Computed values

Calculations on the band of the rock of CH3 bonded to Si (the highest in wavenumber of 3 such; 3 modes per cell) at the reacting site before the step O-SiMe3* + AlMe3 → O-AlMe2* + SiMe4 (earlier: SiMe3(NMe2) binds at O-H and loses NMe2 as HNMe2) on α-cristobalite SiO2(101) with 4.9 single silanols per nm² (1.6 nm² cell) with rev-vdW-DF2 (remark: not checked against measurements) yield an IIR per cell (E ⊥ surface) of 24 km/mol.